Formula  System  Method  Remark  Kinetic isotope effect on the reverse rate constant, kH/kD, at 125 °C  Kinetic isotope effect on the reverse rate constant, kH/kD, at 400 °C
dangling bond on a Si atom with two Si-Ge bonds and one Si-O bond near the interface of a HfO2/SiO2 gate stack on Si0.75Ge0.25(001) pseudomorphically strained to Si  0.4 Å into the Si0.75Ge0.25 from interface 4, the lower (001) face of Si0.75Ge0.25 against SiO2, total charge 0, reaction: Si• + HF → Si-F + H  r2SCAN + harmonic transition-state theory  one path at one site in one model; the released atom ends up bonded, not free; an end point may not be fully relaxed; more than one step, with one saddle converged; only H's modes are counted; no tunnelling; not checked against measurements  2.5  1.8
•Ge≡Ge3 defect near the HfO2/Ge(001) interface  0.7 Å into the Ge from interface 2, the lower (001) face of Ge against HfO2, total charge 0, reaction: Ge-H + H′2 → Ge-H′ + HH′  r2SCAN + harmonic transition-state theory  one path at one site in one model; an end point may not be fully relaxed; more than one step, with one saddle converged; only H's modes are counted; no tunnelling; not checked against measurements  2.2  2.1
regular Si-O bond near the interface of SiO2 on relaxed Si0.25Ge0.75(001)  0.4 Å into the Si0.25Ge0.75 from interface 1, total charge 0, reaction: Si-O + H2 → Si-H + H-O  r2SCAN + harmonic transition-state theory  one path at one site in one model; the products have a lower arrangement; only H's modes are counted; no tunnelling; not checked against measurements  4.4  2.7